Crystal & Case & Method & Remark & Barrier height from the adsorbed reactant to the transition state [eV] & Reverse activation barrier from the separately adsorbed products [eV] & Transition-state destabilization relative to the clean surface, both energies referenced to the gas (positive = less stable) [eV] \\
\hline
the reaction HCOOH* → HCO* + OH* on Mo(321) precovered with 3.6 N(CH3)2 per nm² & 1.11 nm² cell & optB88-vdW//rev-vdW-DF2 & the same calculation in rev-vdW-DF2 missed its lab check on clean surfaces' barriers; only an estimate, as no saddle converged & 0.12 & 1.76 & 0.14 \\